Computed values

bare RuAl(110), surface Ru atom (bonded to H, 6 Al and 4 Ru; 0.1 Å above the adsorbate-free surface's top heavy atom; one of 2 alike) beside intact adsorbed GaEt3, coverage 1.00 per nm² by r2SCAN ΔSCF on r2SCAN+rVV10 geometries (remark: its lab check passed, but had no case like this; partly dissociated, with a bond stretched by over 18%; at best metastable, as a reacted form is lower) -> binding energy offset of the ruthenium 3d5/2 photoemission peak from the substrate's own peak -0.11 eV, Ru 3d5/2 CLS in the initial-state approximation, relative to the substrate peak 0.00 eV, relaxation contribution to the Ru 3d5/2 chemical shift with respect to the substrate peak -0.11 eV